formula, space group, case, functional, remark, result
ScTaO4, I-4m2, -, SCAN+rVV10, -, formation energy from the elements -3.51 eV per atom
Rb2NaRhF6, Fm-3m, -, GLLB-SC, -, computed band gap 4.00 eV
CsErS2, R-3m, +1.2% biaxial strain in the (0001) plane, PET-OMat-S (machine-learned potential), without LO-TO splitting, maximum zone-center phonon frequency (no LO-TO splitting) 260 cm-1
Be4Se3O, P-43m, +1% uniaxial strain along [110], r2SCAN, -, "lowest optical phonon frequency at Γ (imaginary shown as negative) 153.7 cm-1; relative permittivity εr (electronic contribution, averaged over directions) 5.478; long-wavelength refractive index n∞ averaged over polarisation directions 2.341"
Y4TeSe3F4, Cm, -, r2SCAN, -, hole effective mass mh* harmonically averaged over directions 0.438 m0; maximum zone-centre phonon frequency ω_max of the modelled cell 438.1 cm-1; mixing enthalpy with respect to R-3m YSeF and R-3m YTeF 6.840 meV/atom
Y6NiPdAg4, C2/m, -, HSE06, -, computed band gap 0.00 eV
Cs4Cu4Te3Se, Cm, "-4.5% [100] uniaxial strain, lateral dimensions fixed", DD-r2SCANH, -, computed smallest valence-to-conduction band gap at the same k-point 3.257 eV
InAuNiSn, P3m1, +0.75% biaxial strain in the (11-20) plane, HSEsol+SOC, -, V/N 18.9 Å^3/atom
Ga7AlN5As3, P3m1, (0001) plane strained biaxially by -1.5%, PBEsol, -, lowest optical phonon frequency at Γ (imaginary shown as negative) 36.48 cm-1
Au2ZnSiSe2S2, C2, -, PBEsol, -, formation energy from the elements -0.30 eV per atom
ScInAl2N4, R3m, +1.5% biaxial strain in the (0001) plane, PET-OMat-S (machine-learned potential), -, V/N 10.6 Å^3/atom
Cd2Hg2ZnS5, R3m, (0001) plane strained biaxially by -0.75%, r2SCAN+D4, -, strain energy 0.809 meV/atom; average in-plane stress (σxx + σyy)/2 (tensile > 0) -0.716 GPa
Ga2N, R-3m, -, HSE06, -, D(E) averaged from about 0.2 eV below to about 0.2 eV above EF 0.160 states/eV per atom
KInSi, P-6m2, -, GAM, -, formation energy from the elements 0.18 eV per atom
NaH3N3C3O3Cl, R3m, (0001) plane strained biaxially by -1.5%, PBEsol, -, strain energy 1.179 meV/atom; average in-plane stress (σxx + σyy)/2 (tensile > 0) -0.924 GPa
Ni2ZrTiO6, R3, -, rigid-ion Morse (force field), -, polycrystalline transverse sound velocity 3.733 km/s; θD^el 557.7 K